Calculated properties

YGaN₂ (P-4m2)
functional: PET-OMat-S+D3(BJ) (machine-learned potential)
Voigt–Reuss–Hill shear modulus: 33.49 GPa
E_VRH: 92.58 GPa
elastic stiffness c11: 227.5 GPa
elastic stiffness c12: 58.50 GPa
elastic stiffness c13: 109.5 GPa
elastic stiffness c33: 171.1 GPa

AlB₂N₃ (I-4m2)
functional: PET-MAD-S 1.6 (machine-learned potential)
Voigt–Reuss–Hill shear modulus: 230.1 GPa
E_VRH: 548.7 GPa
elastic stiffness c11: 670.8 GPa
elastic stiffness c12: 36.77 GPa
elastic stiffness c13: 164.1 GPa
elastic stiffness c33: 606.8 GPa